DFT results

Formula  Functional  Result
Re_Mo in freestanding 1L MoS2 (2H phase, biaxial strain ε = +2%)  DFT-HSE06  most stable charge with Fermi level in mid gap 1 e; highest stable charge 1 e; lowest stable charge 0.00 e
Se-substitutional Mo in freestanding ML 2H-WSe2  rev-vdW-DF2  most stable charge with Fermi level in mid gap 0.00 e